{"compound": "Ga2GeSe", "space_group": "I-42d", "system": "Ga vacancy", "method": "r²SCAN with HSE06 band edges", "no. of unpaired electrons for defect charge +1": 0.00, "no. of unpaired electrons for defect charge -1": 0.00, "no. of unpaired electrons for defect charge -2": 1}
{"compound": "tin dioxide", "system": "vacancy-mediated N diffusion on the O sublattice, rutile, 1+ charge state", "method": "CCSD(T) embedded in RPA+", "remark": "this method missed its lab check", "barrier height for migration in the [0 0 1] direction [eV]": 2.03}
{"compound": "rhombohedral Pu2TeCl2", "space_group": "R-3m, rhombohedral", "method": "r²SCAN+rVV10", "strain ε of the layer when freed from the bulk [%]": -0.3, "bulk layer spacing d [Å]": 9.40, "shortest interlayer contact [Å]": 3.65}
{"compound": "CaBrCl", "space_group": "P21/m", "method": "HSE06", "theoretical Eg (monolayer) [eV]": 6.65}
{"compound": "rhombohedral Ba3Ta2O8 (barium tantalum oxide)", "space_group": "R-3m, rhombohedral", "system": "(01-12) facet, top layer O, then Ba", "method": "r²SCAN", "perpendicular relaxation of the outermost oxygen atoms away from the slab's central plane [Å]": 0.21}
{"compound": "hexagonal WSi2", "space_group": "P6222", "system": "(10-11) surface, ending in half a plane of Si over Si, from the bulk band edges", "method": "r²SCAN", "E_vac − E_CBM [eV]": 4.17}
{"compound": "chalcopyrite cadmium germanium arsenide", "system": "C-for-As substitution", "method": "r²SCAN+rVV10 with HSE06 band edges", "acceptor level (0/-1) above Ev [eV]": 0.01, "acceptor level (0/-1) below Ec [eV]": 0.51}
{"compound": "InxMn1−xN (x = 0.875)", "space_group": "P63mc, hexagonal", "system": "randomly substituted solid solution", "method": "r²SCAN", "average sphere-integrated spin moment magnitude per Mn atom [μB]": 3.14}